First-principles data

At the r²SCAN level, substitutional Ag (Ag_C) in cubic diamond (C) (lowest formation energy configuration for each q) shows a V_rel (q = 0) of 14.1 Å³, a strain derivative of the formation energy in charge state 0 under tensile biaxial strain in the (001) plane of -708 meV/% and a ∂E_form/∂ε for [110] uniaxial loading with free lateral relaxation, tensile strain positive, charge 0 of -349 meV/%.
At the LAK on r²SCAN geometries level, P-substituted SiGe (F-43m, Si-site dopant fraction 6.25%, dopant concentration 1.5×10²¹ cm⁻³) (ordered alloy supercell, periodic charge-neutral doping, pristine r2SCAN lattice constants, SOC not included) (remark: not checked against measurements; the sampled k-points may miss some valleys) shows an electron Fermi energy referenced to the conduction band edge of 0.323 eV.
According to LDA, perovskite SrTiO3 with 3 Ba for Sr in 4 formula units (lowest arrangement found, (110) film clamped to the lattice of SrRuO3, space group Pmm2, pseudocubic axes a ≤ b) (remark: the same calculation in r2SCAN+rVV10 missed its lab check; for one orientation of the dopants; the cell is polar, so this may be a frozen ferroelectric's response; r2SCAN+rVV10 missed a lab check of how strain shifts anatase's soft mode; omits the quantum motion that keeps real SrTiO3 non-polar) has a frequency of the soft mode polarized along a of 164 1/cm, a soft-mode wavenumber along b of 164 1/cm, a wavenumber of the soft transverse optical phonon polarised along c of 110 1/cm, a fraction of the a-axis ionic permittivity due to the soft mode of 0.18, a soft-mode fraction of the ionic dielectric constant along b of 0.18 and a soft-mode share of the c-axis lattice permittivity of 0.16.
According to rev-vdW-DF2, the reaction cyclo[C(CH2CH3)(O)CHCHCHCHCH]* → PhEt* + O* on Mo(110) (PhEt: ethylbenzene) (remark: this method missed its lab check) has an activation energy (E_a) relative to the adsorbed reactant state of 0.11 eV.
According to HSE, nitrogen incorporated in place of oxygen in a low-density amorphous InGaZnO4 network (mass density 5.24 g/cm³) (threefold O site in the pristine host, with Ga at 1.91 Å, Zn at 1.95 Å and In at 2.17 Å) (remark: a learned potential made the glass; not checked against measurements, and a related check on crystals missed; a single hole may be bound too weakly; one site in one model) has a transition level ε(0/+) measured down from the CBM of 1.81 eV, a transition level ε(−/0) measured down from the CBM of 1.12 eV, a transition level ε(0/+) measured from the VBM of 0.85 eV and a transition level ε(−/0) measured from the VBM of 1.54 eV.
At the DD-r²SCAN level, Hg replacing Si (Hg_Si) in α-quartz O2Si (μ_tot(q = -1) = 1 μB, μ_tot(q = -2) = 0 μB, q = -2 in a metastable atomic configuration) (remark: such values missed their lab check) shows an emission bandwidth at 0 K for electron capture by a center of charge -1 of 0.61 eV and an emission bandwidth at 0 K for hole capture by a center of charge -2 of 0.53 eV.
At the PBEsol (partly with r²SCAN force constants) + T-matrix and Boltzmann transport level, Ta on Si's site in diamond cubic Si (Fd-3m) (charge -1, 2 unpaired electrons, no free-carrier scattering, 1e20 defects/cm³) (remark: the same calculation in r2SCAN missed its lab check on dopants that give free carriers; leaves out scattering by the defect's spin or reorientation; from a small supercell, whose images affect the defect strongly) shows a k_L (T = 200 K) of 58.2 W/m·K, a k_L (T = 400 K) of 36.2 W/m·K and a k_L (T = 600 K) of 26.8 W/m·K.
According to r²SCAN, interstitial H at the (112)[1-10] symmetric tilt grain boundary in C11b WSi2 (most stable interstitial site, one solute atom per 0.82 nm²) (remark: not checked against measurements) has a segregation energy from the WSi2 lattice interior, interstitial reference site (negative = stable segregation) of -1.10 eV.
At the r²SCAN with HSE06 band edges + a polaron self-interaction correction level, Hf replacing Ti (Hf_Ti) in rhombohedral ordered PbZr0.5Ti0.5O3 (R3m) (remark: spin-orbit coupling matters here, and is left out; less sure for a partly filled d or f shell; may be too deep; the host's gap is unsure) shows a transition level ε(0/+) measured from the VBM of 0.20 eV and a transition level ε(0/+) measured down from the CBM of 3.68 eV.
At the ωB97X-D3(BJ) level, gaseous PFBr⁺ (singlet, cation of: bromofluorophosphorus) shows an energy of zero-point vibrations of 0.113 eV.
At the HSE level, C replacing O next to Mg replacing Hf (C_O–Mg_Hf) in polar orthorhombic HfO2 (Pca21) (lowest formation energy configuration for each q) (remark: not checked against measurements) shows a formation energy relative to the unstrained crystal at -1.5% hydrostatic volume strain, charge +4, Fermi energy at the valence band edge of 124 meV, a formation energy relative to the unstrained crystal at +1.5% hydrostatic volume strain, charge +4, Fermi energy at the valence band edge of -158 meV, an E_form(ε_biax = -2%) − E_form(ε_biax = 0), (001) plane, q = +4, E_F = E_V of 349 meV, an E_form(ε_biax = +2%) − E_form(ε_biax = 0), (001) plane, q = +4, E_F = E_V of -447 meV, a strain-induced shift in formation energy for charge state q = +4 with E_F at the valence band maximum, uniaxial stress along [100], ε = -1% of 102 meV and a strain-induced shift in formation energy for charge state q = +4 with E_F at the valence band maximum, uniaxial stress along [100], ε = +1% of -116 meV.
At the r²SCAN+rVV10 level, Zr(NMe2)4 adsorbed on Ru(0001), with a full layer of H in fcc hollows (adsorbed without dissociation, 0.99/nm²) (remark: not checked against measurements; partly dissociated, with a bond stretched by over 18%; a bond of the surface opens) shows an adsorption energy (negative if bound) of -1.77 eV.
At the r²SCAN-D4//ωB97X-D3(BJ) level, the splitting of a free SnF4(NH3) molecule into neutral SnF3(NH3) and F fragments (remark: not checked against measurements) shows a BDE at 0 K of 4.74 eV.
At the RPBE//rev-vdW-DF2 level, the reaction SiBr3* → SiBr2* + Br* on Si-terminated C54-TiSi2(111) (remark: not checked against measurements) shows an energy of reaction with all species adsorbed separately of -0.09 eV.
According to B2GP-PLYP-D3(BJ)//ωB97X-D3(BJ), gaseous C5F12 (name: perfluoropentane) has a VIE of 12.67 eV and an adiabatic IE of 11.90 eV.
According to r²SCAN on r²SCAN+rVV10 geometries, one Ne atom in ZrO2 (amorphous) (one amorphous cell, at its Zr4O4 ring bottleneck, nearest atom 1.56 Å from the center in the gas-free matrix, minimum penetrant–matrix distance Ne–O 2.07 Å) (remark: not checked against measurements; a learned potential made the glass) has an energy barrier for permeation from the gas phase to the highest saddle point on the most favourable path through the glass of 2.71 eV and a percolation barrier for diffusion through the glass, measured from the deepest site of 2.33 eV.
At the r²SCAN with HSE06 band edges level, Si replacing O (Si_O) in rhombohedral FOY (R-3m) (remark: an unsure finite-size correction; the host's gap may be too narrow) shows a transition level ε(2+/6+) measured from the VBM of 3.82 eV and a transition level ε(2+/6+) measured down from the CBM of 2.82 eV.
According to r²SCAN, a Ga atom (bonded to 4 O; 3.39 Å from the defect) at interstitial H (charge +1; as a hydroxyl; nearest metals Ga at 2.3 Å, Ga at 2.4 Å, Ga at 2.5 Å, Ga at 2.8 Å and Ga at 3.4 Å) in amorphous In-Ga-O with In:Ga = 1:5 (remark: not checked against measurements; a learned potential made the glass; includes a lasting rearrangement of the glass; without the cell's charged background, about 0.2 eV higher per unit of positive charge; with the core hole its sign may differ) has an initial-state Ga 1s binding energy relative to the average for gallium in the defect-free film of -0.25 eV and a Ga 1s binding energy shift in the initial-state approximation, relative to the same atom without the defect of 0.01 eV.
According to ωB97M-V//r²SCAN+rVV10, the etch reaction SnF4(s) + HCl(g) → SnF3Cl(g) + HF(g) of bulk SnF4 (I4/mmm) (remark: only r2SCAN+rVV10 has a lab check's verdict) has an overall ΔE per removed atom of 1.52 eV.
According to rev-vdW-DF2, tBuNH2 adsorbed on bare Co(0001) (adsorbed without dissociation, 1.19/nm²) has a min. d(N–Co), adsorbate N to surface Co of 2.11 Å.
At the r²SCAN level, wurtzite Zn0.67Mg0.33O with Ca on 4.17% of the cation sites (stress-free, one quasi-random Zn30Mg16Ca2O48 cell) (remark: not checked against measurements) shows a lattice parameter a of 3.271 Å and a unit-cell parameter c of 5.179 Å.
According to ωB97M-V/SMD//B3LYP-D4 with 12 explicit outer waters, [TiCl3(H2O)3]+ in water (singlet state, octahedral geometry) has a total IAO charge of the explicit outer hydration shell of 0.62 e.
According to r²SCAN+rVV10, a surface Ti atom (bonded to 5 N, and to O of the adsorbate; 0.1 Å below the adsorbate-free surface's top heavy atom) beside intact adsorbed AlMe2(OiPr) on pristine TiN(100) (surface coverage 0.86 nm⁻²) has a minimum Ti–N bond length of 2.03 Å, a Ti-N bond length (max) of 2.24 Å and a substrate–adsorbate bond distance d(Ti–O) of 2.10 Å.
According to ωB97X-D3(BJ), gaseous MgHEt⁺ (doublet, cation of: ethylhydridomagnesium) has a q_Hirshfeld(Mg) of 0.80 e, a Hirshfeld charge on the terminal H atom bonded to the central Mg of -0.15 e, an ethyl ligand charge (Hirshfeld) of 0.35 e, a Hirshfeld atomic spin population of magnesium of 0.11, an unpaired spin population on the terminal H of the central Mg from Hirshfeld analysis of 0.06 and a Hirshfeld spin pop. on Et of 0.83.